First-principles data

Cs$_2$Cd$_2$W$_3$O$_{12}$ in R3 was studied in r2SCAN meta-GGA, where its net spin moment equals 0.00 μB/atom.

Ba$_2$RhH$_6$ in Fm$\bar{3}$m was studied in r2SCAN meta-GGA, where its net spin moment equals 0.00 μB/atom.